Co2Cu5Al in R-3m by DFT (r2SCAN) (remark: doubtful: it includes the strain energy of another functional's geometry) => E_form 0.1 eV/atom
C10H10Br2N2Pd in C2/m by sX-LDA => calculated smallest direct gap 3.344 eV
Hf3Zr3PtSb2 in P-62m by DFT (r2SCAN) => E_form -0.8 eV/atom
Ti5CrMn6 in Immm, +3% [010] uniaxial strain, lateral dimensions fixed by DFT (r2SCAN) => DOS within ~0.4 eV of E_F 0.996 states/eV per atom, ΔE vs. the undeformed cell 12.36 meV/atom, σ (uniaxial, tension positive) 10.24 GPa